First-principles data

compound  space group  case  method  remark  smallest-magnitude principal value of the ¹⁷O hyperfine tensor [MHz]  ¹⁷O A-tensor eigenvalue of intermediate magnitude [MHz]  largest-magnitude principal value of the ¹⁷O hyperfine tensor [MHz]  core contribution to the ¹⁷O Fermi contact term [MHz]
cubic Y₂O₃  -  Al substitutional on Y neighboring a Zr substitutional on Y, charge 0, spin 1/2, on the Y site with 6 O at a mean 2.28 Å and the Y site with 6 O at a mean 2.28 Å, about C1 symmetry, nucleus: O with 1 Al at 1.83 Å and 3 Y at 2.40 to 2.46 Å, 2.42 Å from the atom with the most spin  HSE06 hybrid DFT  -  -19.1  -19.6  -24.9  0.63
wurtzite ZnO  -  Ag substitutional on Zn neighboring a N substitutional on O, charge -1, spin 1/2, about C3v symmetry, nucleus: O with 4 Zn at 1.95 to 1.99 Å, 3.29 Å from the atom with the most spin, mean of 6 alike  HSE06 hybrid DFT  -  1.31  1.77  1.92  -0.08
MgO  Fm3̄m  Na substitutional on Mg neighboring a Mg vacancy defect, charge +1, spin 2, about C2v symmetry, nucleus: O with 4 Mg at 2.02 to 2.21 Å and 1 Na at 2.25 Å, with the most spin, mean of 2 alike  HSE06 hybrid DFT  -  18.4  19.9  -69.3  25.2
HfSiO4  I41/amd  Y on Hf's site next to interstitial H, charge +1, spin 1/2, about C1 symmetry, nucleus: O with 1 Si at 1.60 Å, 1 Hf at 2.17 Å and 1 Y at 2.33 Å, 2.55 Å from the atom with the most spin  HSE06 hybrid DFT  -  5.24  5.44  -19.1  6.63
monoclinic ZrO₂  -  Ru substitutional on Zr, charge +2, spin 1, about C1 symmetry, nucleus: O with 1 Ru at 1.90 Å and 2 Zr at 2.21 to 2.22 Å, 1.9 Å from the atom with the most spin  HSE06 hybrid DFT  the ground state is unsure  -1.22  12.1  -36.4  14.6
theta-Al₂O₃  -  N substitutional on O neighboring a Si substitutional on Al, charge +1, spin 1/2, on the Al site with 4 O at a mean 1.77 Å and the O site with 3 Al at a mean 1.79 Å, about C1 symmetry, nucleus: O with 3 Al at 1.76 to 1.88 Å, 2.73 Å from the atom with the most spin  HSE06 hybrid DFT  -  1.04  1.08  -7.47  2.06
HfZrO₄  Pc  Al substitutional on Zr neighboring a W substitutional on Hf, polar orthorhombic phase, Hf and Zr in alternate (001) planes, charge -3, spin 1, about C1 symmetry, nucleus: O with 1 Al at 1.83 Å, 1 W at 2.09 Å and 1 Zr at 2.12 Å, 2.09 Å from the atom with the most spin  HSE06 hybrid DFT  -  3.79  -4.26  -13.9  4.10
m-HfO₂  -  Os substitutional on Hf, charge +2, spin 1, about C1 symmetry, nucleus: O with 1 Os at 1.88 Å and 2 Hf at 2.22 to 2.26 Å, 1.88 Å from the atom with the most spin  HSE06 hybrid DFT  -  -4.01  5.04  -25.6  9.29
monoclinic Ga₂O₃  -  F substitutional on O neighboring a Fe substitutional on Ga, charge 0, spin 2, on the O site with 3 Ga at a mean 1.91 Å and the Ga site with 6 O at a mean 2.00 Å, about C1 symmetry, nucleus: O with 3 Ga at 1.84 to 2.03 Å and 1 Fe at 2.13 Å, 2.13 Å from the atom with the most spin  HSE06 hybrid DFT  -  -8.31  -9.05  -15.1  1.16
rutile GeO₂  P4₂/mnm  Ga substitutional on Ge neighboring an O vacancy defect, charge 0, spin 1/2, about Cs symmetry, nucleus: O with 3 Ge at 1.85 to 1.94 Å, 3.32 Å from the atom with the most spin, mean of 2 alike  HSE06 hybrid DFT  this charge is never the stable one  -14.5  -14.7  -23.6  1.95
rutile SnO₂  -  Bi substitutional on Sn, charge 0, spin 1/2, about D2h symmetry, nucleus: O with 2 Sn at 2.05 Å and 1 Bi at 2.18 Å, 2.18 Å from the atom with the most spin, mean of 4 alike  HSE06 hybrid DFT  -  -55.1  -55.5  -111  14.7
tetragonal SrTiO3  I4/mcm  vanadium (V, which isn't a vacancy) on Ti's site, charge 0, spin 1/2, about C1 symmetry, nucleus: O with 1 V at 1.75 Å, 1 Ti at 2.19 Å and 2 Sr at 2.70 to 2.73 Å, 1.75 Å from the atom with the most spin  HSE06 hybrid DFT  some of the distortion may be the host's own  3.41  8.92  9.14  -7.78
A-type La₂O₃  -  Ge substitutional on La neighboring a Si substitutional on La, charge -1, spin 1/2, about C1 symmetry, nucleus: O with 1 Ge at 1.91 Å and 3 La at 2.42 to 2.50 Å, 1.91 Å from the atom with the most spin  HSE06 hybrid DFT  this charge is never the stable one  2.96  3.27  -19.8  5.73